Simulation summary

Task: estimate the PET-OMAD-S (machine-learned potential) result for Sc2Al [P63/mmc].
Answer: ΔEf -0.35 eV/atom

Task: estimate the MACE-MPA-0 (machine-learned potential) result for As1 Nb1 P1 Ta1 [Imm2, #44].
Answer: ΔEf -0.74 eV/atom

Task: estimate the PBE result for monoclinic gallium oxide (remark: doubtful: it includes the strain energy of another functional's geometry).
Answer: ΔEf -1.76 eV/atom
Experimentally, it has a formation enthalpy of -1079 kJ/mol.

Q: What does PBE give for wurtzite AlP [P63mc]?
A: The ΔEf is -0.63 eV/atom.
Experimentally, AlP (F-43m) has a formation enthalpy of -166.5 kJ/mol (single crystal, 298 K).

Task: estimate the MACE-MPA-0 (machine-learned potential) result for O6 Sr2 Te1 Zn1 [Fm-3m, #225].
Answer: ΔEf -2.16 eV/atom

Q: What does PBEsol give for Rh2O3(II)-type alumina (remark: doubtful: it includes the strain energy of another functional's geometry)?
A: The ΔEf is -3.02 eV/atom.
Experimentally, Al2O3 (phase not stated) has a formation enthalpy of -398 kcal/mol (298 K).

Task: estimate the LDA result for a sheet of α-tin monoxide (1-layer-thick film) (remark: doubtful: it includes the strain energy of another functional's geometry).
Answer: ΔEf -1.27 eV/atom

Q: What does AM05 give for ε-Ag3Sn [Pmmn] (remark: doubtful: it includes the strain energy of another functional's geometry)?
A: The ΔEf is -0.05 eV/atom.
When it is measured, the formation enthalpy is -16.8 kJ/mol (298 K).

Task: estimate the PBE result for tetragonal BaNi2As2 [I4/mmm].
Answer: ΔEf -0.66 eV/atom

Task: estimate the MACE-MPA-0+D3(BJ) (machine-learned potential) result for tetragonal NaNbO3 [P4/mbm].
Answer: ΔEf -2.61 eV/atom
In the lab, NaNbO3 (Pbcm) shows a formation enthalpy of -2.7277 eV/atom (298 K).

Task: estimate the vdW-DF-cx result for S1 Se1 W1 [P-3m1, #164] (remark: doubtful: it includes the strain energy of another functional's geometry).
Answer: ΔEf -0.76 eV/atom

Q: What does r²SCAN give for Hf1 Zr1 [P-6m2, #187]?
A: The ΔEf is 0.00 eV/atom.

Q: What does PBEsol give for half-Heusler HfNiSi?
A: The ΔEf is -0.85 eV/atom.

Q: What does LDA give for YOH [P4/nmm] (remark: doubtful: it includes the strain energy of another functional's geometry)?
A: The ΔEf is -2.58 eV/atom.

Q: What does r²SCAN give for Cr1 Mo3 N4 [P-6m2, #187]?
A: The ΔEf is -0.46 eV/atom.

Q: What does optB88-vdW give for Cs4Sn3PbI12 [Im-3m]?
A: The ΔEf is -1.32 eV/atom.